When a Zn atom (bonded to 4 O; to 5 O without the defect; 3.80 Å from the defect) at interstitial H (charge -1; as a hydroxyl; nearest metals Zn at 2.4 Å, Zn at 2.6 Å, In at 2.7 Å, In at 2.8 Å and In at 2.8 Å) in amorphous In-Zn-O with In:Zn = 2:1 is calculated with r²SCAN (remark: not checked against measurements; a learned potential made the glass; it may ionize in a larger cell; metals trap two of the electrons, and in HSE06 such forms are almost never as stable as charge +1; without the cell's charged background, about 0.2 eV higher per unit of positive charge; with the core hole its sign may differ), the initial-state Zn 1s core-level shift (CLS) from the mean Zn binding energy in the defect-free film is -0.31 eV and the initial-state ΔBE(Zn 1s) vs. the same atom without the defect is 0.19 eV.

When a 2-atom Nb cluster on bare WC(0001), ending in W (lowest flat-lying form) is calculated with r²SCAN+rVV10, the min. d(Nb–Nb), intracluster is 2.33 Å, the d_min(W_surf) is 2.61 Å, the qB(cluster) is 0.41 e, the net Hirshfeld spin moment of the cluster is 0.0 μB and the E_adh, frozen free-cluster reference (positive = bound) is 8.92 eV.

When a Ga atom (bonded to 3 C, and to O of the surface) of intact adsorbed GaMe3 on pristine monoclinic ZrO2(-111) (surface coverage 0.75 nm⁻²) is calculated with PBEsol ΔSCF on r²SCAN+rVV10 geometries (remark: its lab check passed, but had no case like this; its calibration, in a metal, may not carry over), the Ga 2p3/2 core ionization energy (relative to the vacuum level of the surface with no adsorbate, calibrated using one experimental peak) is 1121.43 eV.

When a single oxygen vacancy with an added NH unit near the amorphous La2O3/amorphous SiO2 heterointerface (a-La2O3 side of interface 1, d = 0.5 Å) is calculated with HISS (remark: one site in one model; the passivant doesn't stay bonded at the defect; includes a wider rearrangement of the stack; its depth differs with its charge; not checked against measurements), the binding energy of NH relative to the free radical (Fermi energy at the a-La2O3 conduction-band minimum, positive if favourable) is 7.42 eV.

When the Si_C–Mg_Si center in 4H-SiC (4H polytype, charge +1, spin 1/2, on the hexagonal site of Si and the quasi-cubic site of C, about Cs symmetry, nucleus: Si with 3 C at 1.86 to 1.89 Å and 1 Si at 2.47 Å, 2.47 Å from the atom with the most spin, mean of 2 alike) is calculated with HSE06 (remark: this charge is never the stable one; the isotropic part lacks core polarization), the Si-29 contact hyperfine constant is -106 MHz and the anisotropic HF interaction constant b for ²⁹Si (defined by A∥ = a + 2b) is -23.5 MHz.

When the reaction O-GeCl3* + Sb(SiMe3)3 → O-GeCl2(Sb(SiMe3)2)* + SiMe3Cl (ligand swap with a co-reactant; following O-H* + GeCl4 → O-GeCl3* + HCl; the grafted Ge is bonded to one O of the surface) on hydroxylated (101) surface of α-cristobalite SiO2, 4.9 OH nm⁻², all single silanols (1.63 nm² surface cell) is calculated with r²SCAN+rVV10 (remark: not checked against measurements), the forward reaction barrier from the adsorbed state is 0.54 eV, the TS energy vs. separated reactants is -0.35 eV, the Ea,rev (from adsorbed products) is 1.63 eV and the Ea,overall incl. desorption (largest energy increase from any state to a later one) is 0.63 eV.

We ran ωB97X-D3(BJ) on the Ti(OH)3F + H2O → Ti(OH)4 + HF TS (protolysis, gas phase) (on the S = 0 spin surface) and found that its forming H–F bond length is 1.15 Å and its Mayer bond order of the developing hydrogen–fluorine bond is 0.47.

We ran dielectric-dependent range-separated hybrid r²SCAN on Pd interstitial within a freestanding 2H-MoSe2 monolayer (remark: a charge is only barely stable) and found that its q at EF = E_VBM + Eg/2 is 0.00 e, its largest stable q (signed) is 2 e and its q_min (stable charge states) is -1 e.

We ran r²SCAN on an In atom (bonded to 5 O at 2.02 to 2.31 Å) in amorphous In-Zn-O with In:Zn = 5:1 (sample 7, generated by quenching, no defect introduced) (remark: such values missed their lab check, which had only other elements; a learned potential made the glass) and found that its nuclear quadrupole interaction constant C_Q(¹¹⁵In) is -173 MHz and its quadrupole asymmetry parameter η is 0.33.

When Cl at the Σ17 (530)[001] symmetric tilt boundary in bcc W (one solute per 0.88 nm² of boundary area) is calculated with GGA-PBEsol (remark: only its sign in r2SCAN was checked against measurements), the solute-induced change in the work of separation per solute atom in the Rice-Wang model, lowest-energy site on either fracture surface (negative = embrittling) is -4.71 eV.

We ran r²SCAN on an O atom (bonded to 1 Ga and 2 Zn; 3.75 Å from the defect) at interstitial H (charge +1; as a hydroxyl; nearest metals Ga at 2.4 Å, Zn at 2.6 Å, Ga at 2.7 Å, Ga at 2.9 Å and Zn at 3.0 Å) in amorphous indium gallium zinc oxide with an atomic ratio of In:Ga:Zn = 1:3:2 (remark: not checked against measurements; a learned potential made the glass; without the cell's charged background, about 0.2 eV higher per unit of positive charge; with the core hole its sign may differ) and found that its initial-state O 1s core-level shift (CLS) from the mean O binding energy in the defect-free film is -0.23 eV and its initial-state ΔBE(O 1s) vs. the same atom without the defect is 0.03 eV.

We ran r²SCAN+rVV10 on Gd-doped tetragonal (P42/nmc) ZrO2 with Gd on 12.5% of cation sites and compensating vacancies on 3.12% of O sites (lattice-matched to the polar phase's (001) plane under +2% biaxial strain, own minimum-energy orientation, cation disorder from a single Zr28Gd4O62 SQS) (remark: this method missed its lab check; a more distorted form of the stress-free polar phase is lower; the tetragonal cell is distorted, and is tetragonal only on average) and found that its ΔE vs. polar Pca21 film is -22.2 meV per formula unit.

When the V_O–Nb_Hf center in monoclinic HfO2 [P21/c, #14] (charge -2, spin 1/2, on the O site with 4 Hf at a mean 2.20 Å, about C1 symmetry, nucleus: Hf with 6 O at 2.10 to 2.22 Å, 3.09 Å from the atom with the most spin) is calculated with HSE06 (remark: hardly checked against measurements for such a metal; the isotropic part lacks core polarization), the smallest-magnitude principal value of the ¹⁷⁷Hf hyperfine tensor is 15.1 MHz, the ¹⁷⁷Hf A-tensor eigenvalue of intermediate magnitude is 20.2 MHz and the ¹⁷⁷Hf A-tensor eigenvalue of largest magnitude is 24.4 MHz.

When the ScF2(H2O)-NHSc(OH)2(H2O) + H2O2(aq) Sc-N bond-cleavage step without O-O scission, on a cluster model of ScN (extra explicit waters: 3, etchant: 1 M, path: new group binds to the metal first) is calculated with LC-ωPBE-D3(BJ)/SMD//B3LYP-D4 (remark: this method missed its lab check; the metal has fewer neighbors than in many solids, so may react far more easily than its film; the metal may hold too few waters; ωB97M-V's barriers on metals are below measured ones; forms with a further bridge, which can be much lower, were left out), the ΔG‡ at 25 °C (maximum rise in G from the reactants or any prior minimum) is 43.9 kJ mol⁻¹ and the base-10 logarithm of the per-bond Eyring rate in s⁻¹ at 25 °C and an etchant concentration of 1 mol L⁻¹ is 5.1.

When the wet-etch step in which aqueous H2PO4⁻ breaks the Al-O bond of the Al2O3 cluster model Al(OH)2(H2O)-OAl(OH)2(H2O) (extra explicit H2O: 3, etchant: 1 mol/L, path: alternative to lowest found, mechanism: metal binds incoming group first) is calculated with ωB97M-V/SMD//B3LYP-D4 (remark: this method missed its lab check; the metal has fewer neighbors than in many solids, so may react far more easily than its film; the metal may hold too few waters; ωB97M-V's barriers on metals are below measured ones; forms with a further bridge, which can be much lower, were left out), the ΔG‡ at 25 °C (maximum rise in G from the reactants or any prior minimum) is 33.6 kJ mol⁻¹.

When the gas-phase ligand exchange Ti(CH3)Cl3 + BCl3 → TiCl4 + BCl2CH3 is calculated with PW6B95-D3(BJ)//ωB97X-D3(BJ) (remark: not checked against measurements), the ΔHr(T = 298 K) is -95.7 kJ mol⁻¹.